Task: estimate the MACE-MPA-0 (machine-learned potential) result for Rh4Fe (I4/m) (remark: not the ground state).
Answer: volume per atom 13.8 Å^3/atom

Task: estimate the PBEsol result for CMgN2 (#194) (at 3 GPa).
Answer: volume per atom 10.5 Å^3/atom